Relaxed structures from a DFT study of these cases:
- bis(ethylcyclopentadienyl)ruthenium adsorbed on a full inhibitor layer of octylphosphonic acid (bound by OctPO3H2 + NH2* → PC8H18O3* + NH3; 4.3 per nm²) on amorphous Si3N4 with 4.3 NH2 and 4.3 NH per nm²
- the reaction [C8H17O3P]H* + Ru(EtCp)2 → [C8H17O3P]Ru(EtCp)* + EtCpH (Ru(EtCp)2 = bis(ethylcyclopentadienyl)ruthenium) at a full inhibitor layer of octylphosphonic acid (bound by OctPO3H2 + NH2* → PC8H18O3* + NH3; 4.3 per nm²) on amorphous Si3N4 with 4.3 NH2 and 4.3 NH per nm²
- the reaction N-H* + Ru(EtCp)2 → N-Ru(EtCp)* + EtCpH (Ru(EtCp)2 = bis(ethylcyclopentadienyl)ruthenium) at a full inhibitor layer of octylphosphonic acid (bound by OctPO3H2 + NH2* → PC8H18O3* + NH3; 4.3 per nm²) on amorphous Si3N4 with 4.3 NH2 and 4.3 NH per nm²
- bis(ethylcyclopentadienyl)ruthenium adsorbed on a full inhibitor layer of octylphosphonic acid (bound by OctPO3H2 + NH2* → PC8H18O3* + NH3; 4.3 per nm²), less one molecule per cell, on amorphous Si3N4 with 4.3 NH2 and 4.3 NH per nm²
- the reaction [C8H17O3P]H* + Ru(EtCp)2 → [C8H17O3P]Ru(EtCp)* + EtCpH (Ru(EtCp)2 = bis(ethylcyclopentadienyl)ruthenium) at a full inhibitor layer of octylphosphonic acid (bound by OctPO3H2 + NH2* → PC8H18O3* + NH3; 4.3 per nm²), less one molecule per cell, on amorphous Si3N4 with 4.3 NH2 and 4.3 NH per nm²
- the reaction N-H* + Ru(EtCp)2 → N-Ru(EtCp)* + EtCpH (Ru(EtCp)2 = bis(ethylcyclopentadienyl)ruthenium) at a full inhibitor layer of octylphosphonic acid (bound by OctPO3H2 + NH2* → PC8H18O3* + NH3; 4.3 per nm²), less one molecule per cell, on amorphous Si3N4 with 4.3 NH2 and 4.3 NH per nm²

They can include metastable forms and reference structures, such as a clean host or a free molecule. Learned potentials proposed many of the starting structures, and made any amorphous part.

A slab (C32H92N42O12P4Si31), relaxed in r2SCAN+rVV10 with the first 39 atoms held:
213
Lattice="10.7284 0 0 0.5929 10.8538 0 0 0 32.5" pbc="T T F"
H 2.188 4.547 6
H 5.754 2.33 6.18
H 10.494 4.261 6.169
H 3.997 7.335 6.398
H 6.981 8.052 6.418
H 3.483 2.948 6.589
H 6.258 10.457 6.727
H 5.228 4.859 6.786
Si 1.007 4.577 6.898
H 1.956 8.568 7.009
H 10.335 1.802 7.179
N 3.734 6.919 7.282
Si 5.192 1.868 7.478
N 3.711 2.662 7.536
N 8.811 6.255 7.483
H 2.967 10.382 7.474
N 5.474 0.144 7.553
H 8.732 0.884 7.606
H 11.187 8.916 7.608
N 0.959 6.191 7.706
Si 7.428 7.49 7.714
N 8.138 0.096 7.828
Si 4.791 5.75 7.882
Si 2.231 7.385 7.867
N 10.335 8.554 8.019
N 1.193 3.546 8.275
Si 10.277 6.88 8.401
N 3.258 10.443 8.433
Si 10.619 2.415 8.501
N 6.178 6.616 8.522
Si 6.697 0.455 8.707
N 6.376 2.136 8.839
Si 2.889 3.427 8.774
Si 9.291 9.658 8.783
Si 8.696 4.95 8.914
N 7.897 8.588 8.904
N 9.094 3.269 8.985
N 3.942 4.813 9.137
N 2.371 7.853 9.543
Si 2.261 0.794 9.62
N 0.543 1.148 9.556
Si 3.484 9.257 9.633
Si 7.487 3.037 9.847
N 9.804 5.959 9.791
N 7.273 4.747 9.886
N 3.087 2.258 9.996
N 4.979 8.656 10.048
Si 6.638 8.914 10.035
Si 6.415 6.201 10.215
N 7.094 10.528 10.331
N 9.633 10.548 10.301
Si 3.935 5.074 10.835
N 3.383 10.542 10.826
Si 10.499 0.316 10.883
Si 1.977 7.035 11.081
N 7.02 7.591 11.099
N 4.997 6.29 11.213
N 2.296 5.321 11.26
N 7.754 2.495 11.48
Si 10.03 5.75 11.462
Si 8.409 10.352 11.493
Si 3.666 2.448 11.624
N 0.929 9.714 11.586
N 4.652 3.794 11.67
N 0.393 7.064 11.73
Si 4.714 7.93 11.653
N 10.527 4.128 11.858
N 3.017 7.977 12.118
N 4.747 1.24 12.167
N 10.47 1.381 12.265
Si 9.4 2.794 12.323
Si 10.603 8.577 12.311
N 8.949 8.86 12.316
Si 4.384 10.699 12.27
Si 1.454 4.246 12.365
Si 6.44 1.743 12.538
N 8.74 6.048 12.533
Si 7.909 7.511 12.534
N 2.215 2.696 12.562
H 4.825 4.139 12.621
N 5.217 9.253 12.683
Si 2.184 9.385 12.702
N 7.393 0.384 12.868
Si 1.27 1.402 13.201
H 8.54 5.317 13.215
N 2.904 10.829 13.307
H 5.189 9.069 13.696
H 7.939 10.681 13.716
N 0.884 8.714 13.829
O 6.205 2.648 13.895
N 8.981 3.284 13.909
O 1.468 4.936 13.882
O 7.052 7.518 13.92
O 3.978 5.392 14.092
H 1.106 7.838 14.289
H 8.322 2.731 14.438
H 9.786 3.5 14.484
H 0.675 9.422 14.593
O 0.819 1.772 14.742
P 2.734 5.166 14.863
O 7.776 9.529 15.208
O 4.199 1.954 15.326
P 6.896 8.243 15.333
P 5.703 2.155 15.358
H 7.396 10.446 15.53
H 3.373 3.162 15.556
H 1.082 6.661 15.595
H 2.697 7.426 15.607
O 5.469 8.475 15.625
O 6.534 0.975 15.762
O 2.771 3.952 15.833
H 8.604 6.695 15.832
O 0.742 10.409 15.844
H 5.695 4.461 15.866
C 2.129 6.533 15.889
P 0.709 0.909 16.076
H 2.921 1.163 16.169
H 10.796 3.758 16.193
H 7.211 3.689 16.326
C 6.121 3.583 16.366
C 7.833 7.173 16.447
O 2.131 0.935 16.727
H 9.353 1.744 16.765
H 7.169 6.378 16.799
C 10.374 1.881 17.142
C 10.772 3.352 17.208
H 9.033 8.783 17.233
C 2.139 6.371 17.411
H 1.077 3.417 17.556
C 8.474 7.924 17.616
H 1.756 5.383 17.673
H 4.225 5.895 17.702
H 4.538 3.533 17.823
C 5.633 3.49 17.817
H 10.087 5.28 17.789
H 1.426 7.099 17.814
H 8.829 4.066 17.867
H 3.846 7.597 17.871
H 5.684 1.357 18.078
H 10.411 1.405 18.128
C 9.891 4.242 18.08
C 3.476 6.591 18.097
H 9.204 7.264 18.093
H 6.671 8.965 18.206
H 5.975 4.389 18.345
H 7.167 2.148 18.553
C 6.073 2.244 18.584
C 7.468 8.368 18.667
H 6.978 7.474 19.072
H 8.441 10.129 19.438
C 10.147 4.121 19.58
C 3.321 6.408 19.604
H 0.5 4.043 19.752
H 3.015 5.375 19.819
C 8.108 9.15 19.807
H 10.102 6.229 19.947
H 2.495 7.046 19.945
C 5.592 2.252 20.034
H 9.703 3.2 19.977
H 4.546 2.585 20.06
H 8.543 5.45 20.145
H 5.368 6.031 20.116
H 4.934 7.728 20.099
H 9.011 8.625 20.143
C 9.617 5.328 20.344
H 5.588 1.228 20.422
C 4.577 6.736 20.398
H 6.545 4.124 20.567
H 6.252 9.824 20.667
C 6.417 3.116 20.981
C 7.176 9.331 20.996
H 7.428 2.695 21.066
H 6.871 8.342 21.359
H 7.443 0.274 21.821
C 9.85 5.269 21.846
C 4.384 6.714 21.912
H 10.92 5.124 22.042
H 2.635 7.981 22.012
H 3.857 5.797 22.205
H 9.913 7.391 22.162
H 4.161 8.833 22.156
C 7.787 10.111 22.15
H 4.804 3.705 22.264
H 9.34 4.392 22.263
H 8.316 6.696 22.32
C 5.783 3.222 22.361
H 5.363 6.668 22.405
H 8.738 9.644 22.439
C 3.632 7.923 22.46
C 9.372 6.526 22.562
H 5.584 2.214 22.748
H 6.896 4.963 22.944
H 5.928 10.654 23.084
C 6.622 3.991 23.372
C 6.876 10.181 23.369
H 7.566 3.459 23.537
H 6.62 9.161 23.68
C 3.505 7.883 23.977
C 9.549 6.461 24.072
H 7.165 1.102 24.249
H 10.603 6.34 24.337
H 2.942 7.004 24.3
H 4.49 7.833 24.449
H 2.995 8.767 24.364
C 6.908 0.079 24.535
H 9.004 5.612 24.492
H 4.977 4.755 24.555
H 9.184 7.367 24.559
C 5.906 4.197 24.699
H 8.422 10.445 24.865
H 5.649 3.238 25.156
H 6.234 0.132 25.392
H 6.52 4.753 25.409

A slab (C46H110N42O12P4RuSi31), relaxed in r2SCAN+rVV10 with the first 39 atoms held:
246
Lattice="10.7284 0 0 0.5929 10.8538 0 0 0 37.5" pbc="T T F"
H 2.188 4.547 6
H 5.754 2.33 6.18
H 10.494 4.261 6.169
H 3.997 7.335 6.398
H 6.981 8.052 6.418
H 3.483 2.948 6.589
H 6.258 10.457 6.727
H 5.228 4.859 6.786
Si 1.007 4.577 6.898
H 1.956 8.568 7.009
H 10.335 1.802 7.178
N 3.734 6.919 7.282
Si 5.192 1.868 7.478
N 3.711 2.662 7.536
N 8.811 6.255 7.483
H 2.967 10.382 7.474
N 5.474 0.144 7.553
H 8.732 0.884 7.606
H 11.187 8.916 7.608
N 0.959 6.191 7.706
Si 7.428 7.49 7.714
N 8.138 0.096 7.828
Si 4.791 5.75 7.882
Si 2.231 7.385 7.867
N 10.335 8.554 8.019
N 1.193 3.546 8.275
Si 10.277 6.88 8.401
N 3.258 10.443 8.433
Si 10.619 2.415 8.501
N 6.178 6.616 8.522
Si 6.697 0.455 8.707
N 6.376 2.136 8.839
Si 2.889 3.427 8.774
Si 9.291 9.658 8.783
Si 8.696 4.95 8.914
N 7.897 8.588 8.904
N 9.094 3.269 8.985
N 3.942 4.813 9.137
N 2.371 7.853 9.543
Si 2.254 0.795 9.619
N 0.533 1.137 9.556
Si 3.483 9.261 9.632
Si 7.486 3.038 9.837
N 9.802 5.961 9.791
N 7.273 4.748 9.885
N 3.074 2.262 9.999
N 4.978 8.655 10.037
Si 6.637 8.916 10.036
Si 6.418 6.204 10.215
N 7.105 10.528 10.339
N 9.645 10.505 10.311
Si 3.945 5.072 10.835
N 3.377 10.546 10.823
Si 10.501 0.3 10.896
Si 1.983 7.035 11.085
N 7.031 7.592 11.096
N 5.001 6.295 11.216
N 2.31 5.324 11.268
N 7.756 2.486 11.457
Si 10.032 5.751 11.459
Si 8.419 10.31 11.505
Si 3.663 2.45 11.624
Si 4.706 7.939 11.646
N 0.924 9.711 11.646
N 4.659 3.791 11.667
N 0.4 7.053 11.736
N 10.546 4.135 11.846
N 4.751 1.243 12.149
N 3.015 7.973 12.135
N 10.468 1.389 12.255
Si 9.408 2.798 12.282
Si 10.611 8.55 12.341
Si 4.378 10.705 12.265
Si 1.465 4.25 12.37
N 8.958 8.835 12.355
Si 6.448 1.72 12.503
N 8.741 6.041 12.538
Si 7.902 7.498 12.541
N 2.215 2.693 12.579
H 4.807 4.134 12.627
N 5.219 9.264 12.653
Si 2.185 9.376 12.753
N 7.363 0.339 12.855
Si 1.26 1.4 13.228
H 8.541 5.28 13.19
N 2.906 10.83 13.315
H 5.178 9.097 13.671
H 7.589 0.009 13.783
N 8.952 3.347 13.833
O 6.294 2.594 13.897
O 1.523 4.956 13.898
O 7.008 7.495 13.913
N 0.888 8.686 13.883
O 4.078 5.13 14.14
H 8.198 2.884 14.314
H 9.736 3.512 14.448
H 1.098 7.825 14.379
H 11.239 9.429 14.547
O 0.772 1.764 14.751
P 2.81 4.877 14.868
O 4.303 1.744 15.203
P 5.776 2.018 15.319
P 6.703 8.184 15.31
O 10.558 10.687 15.321
H 3.411 2.748 15.375
O 5.288 8.619 15.397
O 7.773 9.302 15.471
O 2.719 3.534 15.619
H 7.459 10.282 15.6
O 6.653 0.871 15.737
P 10.768 0.95 15.917
H 10.615 4.024 15.896
H 7.783 6.187 16.002
H 3.199 6.933 15.978
H 7.058 3.862 16.143
H 1.486 6.495 16.108
H 8.794 2.316 16.204
H 5.336 4.16 16.246
C 2.508 6.105 16.175
C 6.105 3.404 16.43
C 7.126 6.905 16.502
C 9.75 2.215 16.717
H 6.192 6.38 16.724
O 1.099 0.574 16.935
C 10.501 3.539 16.869
H 3.23 0.882 16.966
H 0.798 3.323 17.172
H 3.922 9.091 17.205
H 9.879 10.082 17.349
H 3.507 4.714 17.503
H 8.767 7.838 17.507
H 8.798 4.618 17.63
C 2.746 5.494 17.568
H 9.525 1.801 17.703
H 10.294 5.522 17.671
C 9.867 4.525 17.844
C 7.792 7.425 17.77
C 3.542 0.403 17.885
C 6.145 2.961 17.895
H 1.838 4.973 17.879
H 4.638 0.499 17.953
H 7.005 2.295 18.036
H 11.119 7.799 17.951
C 3.747 9.81 17.994
H 5.263 2.356 18.112
H 7.117 9.452 18.116
C 10.312 9.848 18.314
H 7.994 6.57 18.419
H 6.959 4.844 18.516
H 4.181 6.816 18.454
H 5.942 8.231 18.546
C 3.152 6.486 18.644
H 2.531 7.378 18.566
C 7.012 8.461 18.573
C 10.999 8.645 18.61
H 1.966 2.765 18.673
Ru 1.699 10.312 18.775
C 6.223 4.122 18.88
H 5.268 4.66 18.893
C 2.855 0.917 19.131
H 3.57 2.885 19.317
C 10.081 4.156 19.307
C 2.623 2.348 19.441
C 3.604 9.502 19.359
H 9.572 3.21 19.531
H 0.417 3.961 19.461
C 10.334 10.698 19.468
H 9.247 0.798 19.568
H 3.639 8.533 19.812
H 3.378 4.825 19.968
C 3.046 5.863 20.04
C 7.486 8.489 20.022
H 8.583 8.473 20.049
C 0.752 8.761 19.953
H 8.607 5.533 20.072
C 3.395 10.725 20.069
H 10.244 6.126 20.157
H 7.581 3.211 20.27
C 6.612 3.723 20.301
C 9.632 5.225 20.296
H 1.987 5.809 20.326
H 7.499 10.587 20.445
H 7.165 7.558 20.507
H 1.298 8.006 20.502
C 11.049 10.019 20.497
H 5.488 1.882 20.562
H 5.928 9.844 20.659
C 2.059 2.563 20.835
H 4.917 6.551 20.819
C 7.001 9.688 20.827
H 1.103 2.046 20.933
H 6.772 4.634 20.892
C 5.622 2.85 21.06
H 4.643 3.336 21.054
H 1.893 3.617 21.053
H 3.212 10.807 21.13
C 3.872 6.512 21.152
H 3.573 7.552 21.324
H 2.734 2.171 21.598
H 9.986 1.669 21.715
C 9.695 4.773 21.747
H 9.045 3.899 21.879
C 11.161 10.436 21.936
H 10.708 4.428 21.991
H 8.653 0.576 22.079
H 1.474 10.633 22.207
C 9.703 0.785 22.288
H 3.851 4.711 22.35
C 7.258 9.534 22.325
H 7.002 2.087 22.53
C 6.05 2.633 22.506
C 3.776 5.794 22.497
H 8.292 6.24 22.459
H 6.303 7.613 22.52
H 8.281 9.164 22.482
H 10.856 9.58 22.549
C 9.275 5.846 22.744
H 1.621 5.865 22.656
H 9.968 6.695 22.681
H 7.208 10.509 22.822
H 4.772 0.94 22.876
H 5.258 8.972 22.869
H 6.255 3.609 22.967
C 6.277 8.59 23.012
H 4.631 6.076 23.123
H 9.794 1.035 23.347
C 2.498 6.108 23.268
C 5.022 1.896 23.354
H 4.093 2.478 23.375
H 2.453 7.189 23.451
C 9.225 5.311 24.169
H 8.467 4.528 24.26
H 2.375 4.278 24.422
H 10.184 4.869 24.451
C 6.563 8.42 24.497
C 2.425 5.357 24.59
H 7.573 8.036 24.654
H 6.426 1.076 24.79
C 5.502 1.66 24.779
H 8.989 6.09 24.895
H 5.865 7.724 24.968
H 6.488 9.375 25.022
H 1.551 5.646 25.175
H 3.313 5.554 25.196
H 5.71 2.61 25.279
H 4.761 1.124 25.376

A slab (C39H100N42O12P4RuSi31), relaxed in r2SCAN+rVV10 with the first 39 atoms held:
229
Lattice="10.7284 0 0 0.5929 10.8538 0 0 0 37.5" pbc="T T F"
H 2.188 4.547 6
H 5.754 2.33 6.18
H 10.494 4.261 6.169
H 3.997 7.335 6.398
H 6.981 8.052 6.418
H 3.483 2.948 6.589
H 6.258 10.457 6.727
H 5.228 4.859 6.786
Si 1.007 4.577 6.898
H 1.956 8.568 7.009
H 10.335 1.802 7.178
N 3.734 6.919 7.282
Si 5.192 1.868 7.478
N 3.711 2.662 7.536
N 8.811 6.255 7.483
H 2.967 10.382 7.474
N 5.474 0.144 7.553
H 8.732 0.884 7.606
H 11.187 8.916 7.608
N 0.959 6.191 7.706
Si 7.428 7.49 7.714
N 8.138 0.096 7.828
Si 4.791 5.75 7.882
Si 2.231 7.385 7.867
N 10.335 8.554 8.019
N 1.193 3.546 8.275
Si 10.277 6.88 8.401
N 3.258 10.443 8.433
Si 10.619 2.415 8.501
N 6.178 6.616 8.522
Si 6.697 0.455 8.707
N 6.376 2.136 8.839
Si 2.889 3.427 8.774
Si 9.291 9.658 8.783
Si 8.696 4.95 8.914
N 7.897 8.588 8.904
N 9.094 3.269 8.985
N 3.942 4.813 9.137
N 2.371 7.853 9.543
Si 2.254 0.794 9.62
N 0.533 1.14 9.56
Si 3.483 9.26 9.631
Si 7.485 3.038 9.842
N 9.804 5.959 9.791
N 7.273 4.748 9.886
N 3.078 2.259 9.994
N 4.978 8.653 10.034
Si 6.637 8.916 10.036
Si 6.418 6.205 10.215
N 7.104 10.528 10.338
N 9.642 10.51 10.312
Si 3.947 5.073 10.835
N 3.375 10.544 10.824
Si 10.497 0.304 10.897
Si 1.984 7.035 11.084
N 7.032 7.593 11.096
N 5.001 6.296 11.216
N 2.311 5.324 11.268
N 7.754 2.491 11.467
Si 10.033 5.75 11.459
Si 8.416 10.312 11.505
Si 3.671 2.45 11.616
Si 4.708 7.941 11.646
N 0.92 9.713 11.64
N 4.665 3.791 11.663
N 0.401 7.054 11.734
N 10.547 4.133 11.852
N 4.753 1.241 12.146
N 3.015 7.974 12.131
N 10.468 1.39 12.264
Si 9.406 2.803 12.295
Si 10.609 8.551 12.337
Si 4.38 10.704 12.265
Si 1.469 4.248 12.369
N 8.955 8.836 12.357
Si 6.445 1.721 12.515
N 8.742 6.041 12.534
Si 7.9 7.496 12.544
N 2.223 2.693 12.564
H 4.808 4.132 12.626
N 5.222 9.265 12.65
Si 2.185 9.379 12.74
N 7.371 0.345 12.856
Si 1.272 1.406 13.212
H 8.541 5.282 13.188
N 2.901 10.832 13.309
H 5.189 9.103 13.674
N 8.944 3.353 13.843
H 8.134 10.842 13.786
O 6.265 2.574 13.919
O 1.528 4.935 13.9
O 7.009 7.477 13.917
N 0.893 8.682 13.873
O 4.08 5.141 14.12
H 8.158 2.935 14.317
H 1.112 7.817 14.358
H 9.708 3.561 14.469
H 0.54 9.416 14.549
O 0.81 1.814 14.741
P 2.822 4.901 14.87
O 4.248 1.71 15.222
P 5.728 1.953 15.324
P 6.679 8.157 15.315
H 3.404 2.758 15.424
O 5.287 8.658 15.362
O 10.663 10.698 15.371
O 7.794 9.23 15.525
H 7.465 10.211 15.615
O 6.609 0.792 15.691
O 2.758 3.589 15.676
P 0.103 1.008 15.906
H 3.179 7.017 15.863
H 10.728 4.046 16.008
H 1.465 6.581 15.951
H 7.672 6.125 16.059
C 2.483 6.202 16.096
H 8.876 2.35 16.203
H 5.38 4.117 16.227
H 7.072 3.651 16.357
C 6.047 3.289 16.485
C 6.971 6.839 16.501
H 6.01 6.323 16.578
C 9.813 2.235 16.748
O 1.208 0.646 16.948
C 10.549 3.557 16.97
H 0.822 3.347 17.359
H 9.428 9.872 17.421
H 8.778 4.617 17.619
H 3.285 4.838 17.577
C 2.656 5.731 17.551
H 9.556 1.775 17.705
H 10.26 5.525 17.777
H 8.546 7.509 17.795
C 5.816 2.799 17.914
C 9.831 4.524 17.908
H 1.688 5.402 17.939
C 7.477 7.291 17.871
H 4.807 2.377 17.981
H 11.095 7.807 17.96
H 7.01 9.4 17.951
H 6.508 1.973 18.123
H 4.303 6.919 18.237
C 10.006 9.742 18.327
H 2.77 7.743 18.374
C 3.251 6.763 18.498
H 5.703 8.38 18.494
C 6.793 8.49 18.518
Ru 1.214 10.443 18.502
H 7.393 6.439 18.551
C 10.893 8.645 18.613
H 6.975 4.367 18.799
H 5.255 4.688 18.767
C 5.997 3.9 18.949
C 9.936 4.148 19.382
C 10.088 10.644 19.442
H 8.958 0.723 19.541
H 9.366 3.23 19.579
H 0.256 3.91 19.611
C 3.139 6.302 19.946
C 0.751 8.867 19.901
H 7.194 10.794 19.938
H 3.496 5.268 20.022
H 8.363 8.591 19.984
C 7.269 8.658 19.955
H 8.408 5.484 20.103
H 10.015 6.172 20.105
H 4.689 1.656 20.171
H 2.079 6.259 20.227
H 3.755 3.129 20.291
C 9.457 5.25 20.318
C 5.893 3.425 20.398
H 1.489 8.246 20.379
C 10.997 10.101 20.417
H 6.772 2.812 20.644
H 6.91 7.817 20.559
H 5.751 10.05 20.592
C 6.846 9.978 20.583
C 4.636 2.615 20.698
H 4.995 7.045 20.687
H 3.703 8.216 20.79
C 3.933 7.15 20.933
H 10.806 1.909 21.128
H 5.936 4.296 21.066
C 0.625 10.685 21.746
C 9.58 4.914 21.797
H 3.483 0.445 21.909
C 10.361 1.289 21.91
H 9.276 1.409 21.855
H 1.701 10.563 21.906
H 2.363 1.789 21.996
H 9.019 3.995 22.01
H 10.628 4.695 22.045
H 8.459 9.937 22.003
C 7.386 10.171 21.997
C 4.422 2.352 22.182
H 6.711 0.371 22.289
C 3.277 1.382 22.442
H 8.032 6.266 22.408
H 1.542 6.785 22.351
C 3.706 6.769 22.394
H 3.805 5.681 22.501
H 9.643 6.946 22.506
H 10.865 10.082 22.524
H 5.343 1.952 22.622
H 4.227 3.298 22.702
C 9.064 6.032 22.696
H 2.273 8.299 22.85
H 6.747 8.263 22.768
H 10.688 1.678 22.876
C 2.355 7.21 22.95
H 4.494 7.209 23.015
C 6.684 9.319 23.048
H 5.616 9.57 23.052
C 3.049 1.094 23.918
H 2.225 0.393 24.073
C 9.116 5.676 24.174
H 3.943 0.659 24.374
H 8.494 4.802 24.385
C 2.166 6.818 24.408
C 7.267 9.511 24.441
H 2.814 2.01 24.466
H 10.136 5.437 24.484
H 2.191 5.731 24.527
H 8.324 9.231 24.46
H 8.76 6.496 24.801
H 1.211 7.173 24.802
H 7.2 10.557 24.753
H 2.961 7.235 25.031
H 6.749 8.905 25.186
